formula; space group; system; method; remark; result
amorphous InZnO_x (In/Zn = 1/1); -; Zn atom (bonded to 4 O at 1.95 to 2.05 Å), defect-free, melt-quenched sample 7; LAK on r2SCAN geometries; "such values missed their lab check; a learned potential made the glass; the sign means little, as η is near 1"; ⁶⁷Zn NMR quadrupolar coupling parameter C_Q 17.1 MHz
NH3 oxidative addition at the (acac)Cu fragment to form (acac)CuH(NH2) in the gas phase; -; acac: acetylacetonate; r2SCAN-D4//ωB97X-D3(BJ); "the same calculation in ωB97M-V missed its lab check on transition metals' reaction enthalpies; a species has a lower, rearranged form; a species is a high-lying triplet, not what would really form"; 298 K reaction enthalpy 140.2 kJ mol⁻¹
NbC; Fm-3m; Ni diffusing by the vacancy mechanism, substitutional on the Nb site, paired with V_Nb; optB86b-vdW on r2SCAN geometries; "the same calculation in r2SCAN missed its lab check; a lower path may be missing"; activation energy for diffusion with a frozen-in vacancy concentration 3.76 eV
HfZrO4; Pc; N-for-O substitution paired with a W-for-Hf substitution, polar orthorhombic phase, Hf and Zr in alternate (001) planes, charge 0, spin 1/2, on the O site with 2 Hf and 1 Zr at a mean 2.11 Å, about C1 symmetry, nucleus: N with 1 W at 1.77 Å, 1 Hf at 2.26 Å and 1 Zr at 2.33 Å, part of the defect, 1.77 Å from the atom with the most spin; DD-PBE0 on HSE06 geometries; -; "¹⁴N Fermi contact hyperfine constant -3.62 MHz; ¹⁴N dipolar HFCC A_dip (A∥ = A_iso + 2A_dip) 1.47 MHz; quadrupolar coupling constant CQ for nitrogen-14 -1.85 MHz; spin density integrated over the atom's Voronoi cell -0.041 electrons"
the gas-phase oxidative addition IrCl(CO)3 + SiH2Cl2 → Ir(SiH2Cl)Cl2(CO)3; -; -; transition-state theory with Eckart tunneling on PBE0-D3(BJ)//ωB97X-D3(BJ); "the same calculation in ωB97M-V missed its lab check on rates; may be far slower at low pressure"; "log₁₀ of the rate coefficient in cm³ molecule⁻¹ s⁻¹ at 100 °C in the high-pressure limit -29.2; log₁₀ of the rate coefficient in cm³ molecule⁻¹ s⁻¹ at 200 °C in the high-pressure limit -26.3; log₁₀ of the rate coefficient in cm³ molecule⁻¹ s⁻¹ at 300 °C in the high-pressure limit -24.3; log₁₀ of the rate coefficient in cm³ molecule⁻¹ s⁻¹ at 400 °C in the high-pressure limit -23.0"
Al(acac)(CH3)2* → Al(CH3)2* + acac* on the Al-terminated Ni2Al3(10-11) surface; -; acac: acetylacetonate; RPBE//rev-vdW-DF2; this method puts whole depositions too far uphill; reaction energy at infinite separation of the adsorbed species 0.41 eV
Si(NH2)2-NH Si-N bond of the silicon nitride model ring Si(NH2)2NH(SiH2NH) broken by HF with H3O⁺ in water; -; 3 more waters included explicitly, 1 mol dm⁻³ etchant with its components already associated, proceeds associatively; r2SCAN-D4/SMD//B3LYP-D4; "this method missed its lab check; ωB97M-V's Si-N barriers are far below those from measured etch rates"; "ΔG‡ at 25 °C (maximum rise in G from the reactants or any prior on- or off-path minimum) 14.5 kJ mol⁻¹; log10(k_Eyring/s⁻¹) per bond at 25 °C with 1 mol/L pre-associated etchant 10.3"
amorphous GaZnO_x (Ga/Zn = 2/1); -; O atom (neighbours Ga at 1.83 Å (which has 4 O), Ga at 1.85 Å (4 O), Zn at 1.96 Å (4 O)), melt-quench model no. 8, without defects, 1 eV smearing, energy calibration from the experimental ZnO peak position; r2SCAN with half a core hole; "such values missed their lab check; a learned potential made the glass"; "oxygen K-edge XAS onset (0.25 Mb cross-section threshold) 532.52 eV; O K-edge XAS centroid (528–548 eV) 539.27 eV; X-ray absorption peak energy Ep (O K edge, 1st of 2 peaks) 536.0 eV; position of the 2nd of 2 oxygen K-edge absorption peaks 538.0 eV"
Si at the coincidence interface of Rh(111) with TiN(001); -; one solute atom per 1.00 nm², matched at 16:11 surface cells, rotated by 4.3°, TiN strained by 2.4% and -0.8%; PBEsol; "the same calculation in r2SCAN missed its lab check; an idealized interface, with no sites tried inside the TiN"; change in ideal work of separation per segregant atom, Rice-Wang thermodynamic model, segregant on the TiN fracture surface (negative if embrittling) 2.65 eV
bimolecular gas-phase abstraction step Br + SiHCl3 → SiCl3 + HBr; -; -; ωB97M-V//ωB97X-D3(BJ); -; "298 K reaction enthalpy 30.1 kJ mol⁻¹; reaction Gibbs energy ΔrG at 100 °C and 1 bar 19.2 kJ mol⁻¹; reaction Gibbs energy ΔrG at 200 °C and 1 bar 16.2 kJ mol⁻¹; reaction Gibbs energy ΔrG at 300 °C and 1 bar 13.3 kJ mol⁻¹; reaction Gibbs energy ΔrG at 400 °C and 1 bar 10.5 kJ mol⁻¹"
O vacancy with 2 neighboring O replaced by 2 N, near the a-SiO2/a-InGaZnO4 interface; -; z = 6.4 Å into amorphous InGaZnO4, with z = 0 at interface 1; HISS; "one site in one model; a metastable level in HSE06; a nearby site is lower; a lower state of another sort isn't counted; the defect moves or rebonds away from this site; includes a wider rearrangement of the stack; the same calculation in HSE06 missed its lab check"; "Et − Ev (+2/+1), a-InGaZnO4 2.33 eV; Et − Ev (+1/0), a-InGaZnO4 2.06 eV"
breaking of the Si-N bond by F⁻(aq) in silicon nitride modeled as the cluster SiF3-NHSiH3; -; 2 additional explicit water molecules, 1 M etchant, associative mechanism; ωB97M-V/SMD//B3LYP-D4; "this method missed its lab check; the change with temperature is unreliable; ωB97M-V's Si-N barriers are far below those from measured etch rates"; "ΔG‡ at 80 °C (maximum rise in G from the reactants or any prior minimum) 54.8 kJ mol⁻¹; log10 of the reaction rate per bond in 1/s from the Eyring equation at 80 °C with 1 M etchant 4.8"